{"formula": "PtAl2Br4Cl4", "sg": "#12", "xc": "r²SCAN+rVV10", "electron effective mass for density of states calculations [m₀]": 10, "CB effective density of states at 300 K [per cm³]": 8.2e+20, "gap to the next-higher conduction band [eV]": 2.76, "effective hole mass [m₀]": 6.2, "density of states effective mass of holes [m₀]": 11, "hole effective density of states (Nv) at 300 K [per cm³]": 9.7e+20}
{"formula": "Sr2MgO2Cl2", "sg": "#139", "xc": "r2SCAN", "electron effective mass for density of states calculations [m₀]": 0.53, "CB effective density of states at 300 K [per cm³]": 9.8e+18, "gap to the next-higher conduction band [eV]": 0.57, "effective hole mass [m₀]": 1.8, "density of states effective mass of holes [m₀]": 3.5, "hole effective density of states (Nv) at 300 K [per cm³]": 1.6e+20}